## product-side complex on the gas-phase ligand-exchange pathway from WOF4 + AlCl3 to WOClF3 + AlCl2F, singlet
ωB97X-V results
d(F–Al) of the additional bond between the reactants: 1.83 Å
Mayer bond order (MBO) of the additional F–Al bond linking the reactants: 0.60
Hirshfeld fragment charge (first reactant): -0.03 e

## product-side complex on the gas-phase ligand-exchange pathway from MoF5 + Al(CH3)3 to Mo(CH3)F4 + Al(CH3)2F, doublet
ωB97X-V results
d(F–Al) of the additional bond between the reactants: 1.88 Å
Mayer bond order (MBO) of the additional F–Al bond linking the reactants: 0.47
Hirshfeld fragment charge (first reactant): -0.07 e
net spin population on the first reactant fragment: 0.95